Calculated properties

formula & symmetry & system & functional & remark & result \\
\hline
Sn2Sc2Ca2O & I4/mmm & - & HSE & without scattering by electrons; metallic, and in good metals electrons carry most of the heat; the lattice part leaves out scattering by electrons, so may be too high & lattice thermal conductivity along a at 300 K by the Boltzmann equation in HSE06 6.82 W/(m K); lattice thermal conductivity along b at 300 K by the Boltzmann equation in HSE06 6.82 W/(m K); lattice thermal conductivity along c at 300 K by the Boltzmann equation in HSE06 1.97 W/(m K); mean lattice thermal conductivity with one isotope of each element at 300 K by the Boltzmann equation in HSE06 5.31 W/(m K); lattice thermal conductivity in HSE06 at 300 K in the best direction 6.82 W/(m K) \\
Pd4ErCa3 & P4/mmm & - & phonons alone in r2SCAN, at 300 K & - & mean free path of electrons at 300 K in r2SCAN, with any correction for spin-orbit coupling 19.7 nm; phonon-limited resistivity at 300 K 9.10 μΩ cm \\
AlTa3C & Cmcm & - & GGA-PBEsol & - & formation energy -0.48 eV/atom \\
Ga6Se7 & P21/m & - & HSE & - & calculated band gap 1.29 eV \\
Cr2PdO6 & Pnnm & - & r2SCAN+U & - & volume 10.3 Å³/atom \\
MnCo4S8 & C2/m & - & r²SCAN & - & formation energy -0.53 eV/atom \\
HfSr2O4 & P42/ncm & - & G0W0 with spin-orbit coupling & - & calculated band gap 6.19 eV \\
GaCu3 & P63/mmc & - & r²SCAN & - & volume 12.1 Å³/atom \\
CuPbAsO4 & P2/c & - & r2SCAN+U+rVV10 & - & volume 15.9 Å³/atom \\
Ag2HgO2 & P43212 & gap: HSE06, wavelength: 1550, thickness: 500 & an independent-particle absorption spectrum (r2SCAN, shifted to HSE06's gap) & - & calculated height of the onset of absorption above the band gap 0.79 eV; refractive index at 1550 nm 2.59; birefringence at 1550 nm 0.183 \\
Ti4TaOs & C2/m & (11-2) surface & r²SCAN & - & surface energy 2.29 J/m2 \\
AuCdO2 & P-1 & - & r²SCAN & - & lattice thermal conductivity in its best direction at 300 K by the Boltzmann equation in r2SCAN 11.96 W/(m K) \\
Ba3SrTa2O9 & P63/m & - & HSE & - & calculated least direct gap 5.75 eV \\
Mg2HgZn2Se5 & C2 & - & HSE & - & volume 25.6 Å³/atom \\
Ir5Co4 & Immm & - & r²SCAN & - & formation energy 0.07 eV/atom \\
Cd2Pt3 & P4/m & - & r²SCAN & - & bulk modulus 176 GPa \\
NaAlF4 & Cmcm & - & r2SCAN+rVV10 & - & calculated band gap 7.70 eV \\
GaZrCu2 & Fm-3m & - & r²SCAN & - & volume 14.8 Å³/atom \\
Ag3Hf & P4/mmm & - & r2SCAN+D4 & - & magnetic moment 0.00 μB/atom \\
HgAg2GeSe4 & I-42m & temperature: 600 & Boltzmann equation in the hybrid HSE06 & - & mean width of the phonons, as a share of their frequency, at 600 K by the Boltzmann equation in HSE06 20.53 % \\
Ba5Au4 & Cmce & - & r²SCAN & - & density 7.57 g/cm³; energy above competing phases 1 meV/atom; cohesive energy 3.35 eV/atom; states at Fermi level 0.71 per eV per atom \\
Pd7Fe5 & P4/mmm & - & r²SCAN & - & largest atomic moment 3.53 μB; magnetisation 1.28 T; size of the spin polarisation at Fermi level 56 %; lead of parallel spins over the best other order 34 meV per magnetic atom \\
ZnMg4Se5 & R3m & - & r2SCAN+rVV10 & - & volume 25.3 Å³/atom \\
BeNi5B2 & I4/mcm & - & r²SCAN & - & density 7.71 g/cm³; energy above competing phases 47 meV/atom; cohesive energy 5.22 eV/atom; states at Fermi level 0.47 per eV per atom \\